Calculated properties

Task: estimate the DFT (PBEsol) result for CdZn<sub>2</sub>SSe<sub>2</sub> (Cm) (+0.5% uniaxial deformation along [100]).
Answer: energy relative to the unstrained structure 0.138 meV atom⁻¹ and uniaxial stress (tension positive) 0.372 GPa

Task: estimate the PET-OMat-S (machine-learned potential) result for perovskite KMgF3 (Pm-3m) (-1.5% uniaxial strain along [110]).
Answer: energy relative to the unstrained structure 1.028 meV atom⁻¹ and uniaxial stress (tension positive) -1.658 GPa

Task: estimate the PBE+D3(BJ) result for Al<sub>3</sub>InP<sub>4</sub> (P-43m) (+0.5% uniaxial deformation along [001]).
Answer: energy relative to the unstrained structure 0.131 meV atom⁻¹ and uniaxial stress (tension positive) 0.383 GPa

Q: What does DFT (PBE) give for LiLaPbP<sub>2</sub> (Pmmm) (under biaxial strain of -2.25% in the (001) plane, other dimensions fixed) (remark: doubtful)?
A: The energy relative to the unstrained structure is 11.90 meV atom⁻¹.

Task: estimate the GFN1-xTB (tight binding) result for Ga<sub>3</sub>AlAs<sub>4</sub> (Pm) ([001], [100] shear strain component = +1.5%).
Answer: energy relative to the unstrained structure 0.359 meV atom⁻¹ and shear stress σ<sub>s</sub> 0.336 GPa

Task: estimate the GFN1-xTB (tight binding) result for Co<sub>4</sub>GeSi<sub>3</sub> (R3) (-1% uniaxial deformation along [11-20]).
Answer: energy relative to the unstrained structure 0.710 meV atom⁻¹ and uniaxial stress (tension positive) -2.024 GPa

Q: What does GFN1-xTB (tight binding) give for Sn<sub>3</sub>Ge<sub>3</sub>Si<sub>4</sub> (Imm2) (+0.75% uniaxial deformation along [010])?
A: The energy relative to the unstrained structure is 0.330 meV atom⁻¹ and the uniaxial stress (tension positive) is 0.566 GPa.

Task: estimate the PET-OMat-S (machine-learned potential) result for MnFe<sub>2</sub>Ni<sub>3</sub> (Pmma) ([001] axis strained by +1.5%, remaining dimensions unchanged).
Answer: energy relative to the unstrained structure 1.722 meV atom⁻¹ and uniaxial stress (tension positive) 3.203 GPa

Task: estimate the DFT (PBE) result for CaMgF<sub>4</sub> (Cmmm) (+3.6% uniaxial deformation along [100]).
Answer: energy relative to the unstrained structure 6.170 meV atom⁻¹ and uniaxial stress (tension positive) 4.356 GPa

Task: estimate the GFN1-xTB (tight binding) result for rutile TiO2 (P42/mnm) (-3% biaxial strain in the (001) plane).
Answer: energy relative to the unstrained structure 14.05 meV atom⁻¹ and average in-plane normal stress (+ tensile, − compressive) -8.658 GPa

Q: What does rigid-ion Morse (force field) give for SrCu2O2 (I41/amd) (+1.6% biaxial strain in the (001) plane, other dimensions held) (remark: doubtful: it relaxed to a cell whose proportions differ from the given one's by over 8%)?
A: The energy relative to the unstrained structure is 2.459 meV atom⁻¹ and the average in-plane normal stress (+ tensile, − compressive) is 1.723 GPa.

Q: What does SevenNet-l3i5 (machine-learned potential) give for IrCo (R-3m) (under biaxial strain of -2.25% in the (0001) plane, other dimensions fixed) (remark: not the ground state)?
A: The energy relative to the unstrained structure is 36.27 meV atom⁻¹ and the average in-plane normal stress (+ tensile, − compressive) is -22.22 GPa.

Q: What does PET-OMAD-S+D3(BJ) (machine-learned potential) give for InGaO<sub>3</sub> (R-3) (under biaxial strain of +3.6% in the (0001) plane, other dimensions fixed)?
A: The energy relative to the unstrained structure is 39.68 meV atom⁻¹ and the average in-plane normal stress (+ tensile, − compressive) is 14.71 GPa.

Task: estimate the DFT (PBEsol) result for WMo<sub>2</sub>Si<sub>6</sub> (C222) (under biaxial strain of +1.5% in the (010) plane, other dimensions fixed).
Answer: energy relative to the unstrained structure 10.13 meV atom⁻¹ and average in-plane normal stress (+ tensile, − compressive) 8.026 GPa

Task: estimate the SevenNet-l3i5 (machine-learned potential) result for bcc Fe (Im-3m) (-3% biaxial strain in the (001) plane).
Answer: energy relative to the unstrained structure 5.657 meV atom⁻¹ and average in-plane normal stress (+ tensile, − compressive) -2.402 GPa

Task: estimate the PET-MAD-S 1.6 (machine-learned potential) result for a sheet of GaTe (+1% biaxial strain in its plane).
Answer: energy relative to the unstrained structure 1.666 meV atom⁻¹ and mean in-plane 2D stress (positive = tensile) 0.722 N/m

Task: estimate the DFT (PBE) result for InAlAsP (Pmm2) (-1% uniaxial deformation along [100]).
Answer: energy relative to the unstrained structure 0.745 meV atom⁻¹ and uniaxial stress (tension positive) -0.959 GPa

Task: estimate the MACE-MPA-0 (machine-learned potential) result for a two-dimensional (2D) nanosheet of ferrous iodide (under an in-plane biaxial strain of +2%) (remark: not the ground state).
Answer: energy relative to the unstrained structure 4.531 meV atom⁻¹ and mean in-plane 2D stress (positive = tensile) 0.739 N/m

Task: estimate the PBE+D3(BJ) result for γ-indium monoselenide (-3% uniaxial deformation along [0001]).
Answer: energy relative to the unstrained structure 2.790 meV atom⁻¹ and uniaxial stress (tension positive) -1.072 GPa

Q: What does PBE+D3(BJ) give for TeSe<sub>5</sub> (C2) ((001) in-plane biaxial strain of +1.2%)?
A: The energy relative to the unstrained structure is 0.316 meV atom⁻¹ and the average in-plane normal stress (+ tensile, − compressive) is 0.373 GPa.

Task: estimate the PBE+D3(BJ) result for Sn<sub>2</sub>GeSi (P-4m2) ((001) in-plane biaxial strain of +1%).
Answer: energy relative to the unstrained structure 1.420 meV atom⁻¹ and average in-plane normal stress (+ tensile, − compressive) 0.825 GPa

Task: estimate the DFT (PBE) result for Al2O3 (Pna21) (+1.2% biaxial strain in the (010) plane).
Answer: energy relative to the unstrained structure 2.789 meV atom⁻¹ and average in-plane normal stress (+ tensile, − compressive) 4.219 GPa

Task: estimate the r2SCAN+SOC result for ThCoGa<sub>4</sub> (Cmcm) (-3% uniaxial deformation along [001]).
Answer: energy relative to the unstrained structure 6.103 meV atom⁻¹ and uniaxial stress (tension positive) -3.882 GPa

Task: estimate the PET-MAD-S 1.6 (machine-learned potential) result for Ag<sub>2</sub>NiSn (P4/nmm) ((110) in-plane biaxial strain of +3%).
Answer: energy relative to the unstrained structure 6.965 meV atom⁻¹ and average in-plane normal stress (+ tensile, − compressive) 2.306 GPa

Task: estimate the PET-MAD-S 1.6+D3(BJ) (machine-learned potential) result for ZrGeTe<sub>4</sub> (Cmc2<sub>1</sub>) (-1.2% uniaxial deformation along [001]).
Answer: energy relative to the unstrained structure 0.731 meV atom⁻¹ and uniaxial stress (tension positive) -0.663 GPa

Task: estimate the PBE+D3(BJ) result for BiSb<sub>3</sub>Se<sub>2</sub>Te<sub>3</sub>S (Cm) ([010], [100] shear strain component = +2.4%).
Answer: energy relative to the unstrained structure 1.347 meV atom⁻¹ and shear stress σ<sub>s</sub> 0.614 GPa

Task: estimate the PET-OMat-S (machine-learned potential) result for Na2MoO4 (Fd-3m) (+1% uniaxial strain along [001]).
Answer: energy relative to the unstrained structure 0.304 meV atom⁻¹ and uniaxial stress (tension positive) 0.692 GPa

Task: estimate the PET-OMat-S (machine-learned potential) result for Sr<sub>2</sub>H<sub>3</sub>I (P-3m1) (-1% uniaxial deformation along [1-100]).
Answer: energy relative to the unstrained structure 0.211 meV atom⁻¹ and uniaxial stress (tension positive) -0.438 GPa

Task: estimate the PET-MAD-S 1.6 (machine-learned potential) result for In<sub>2</sub>Ga<sub>3</sub>AlN<sub>6</sub> (P3m1) ((11-20) in-plane biaxial strain of +0.8%).
Answer: energy relative to the unstrained structure 1.674 meV atom⁻¹ and average in-plane normal stress (+ tensile, − compressive) 2.670 GPa

Task: estimate the PET-OMAD-S (machine-learned potential) result for Co<sub>3</sub>NiGe<sub>4</sub> (R3) ((0001) in-plane biaxial strain of +1.6%).
Answer: energy relative to the unstrained structure 5.461 meV atom⁻¹ and average in-plane normal stress (+ tensile, − compressive) 4.428 GPa

Q: What does r2SCAN+SOC give for NiAs-type SnCu (-1.5% uniaxial deformation along [0001]) (remark: doubtful)?
A: The energy relative to the unstrained structure is 1.657 meV atom⁻¹.

Task: estimate the EAM (force field) result for TaMo (Pm-3m) (+5.4% shear strain between [001] and [110]).
Answer: energy relative to the unstrained structure 15.21 meV atom⁻¹ and shear stress σ<sub>s</sub> 5.437 GPa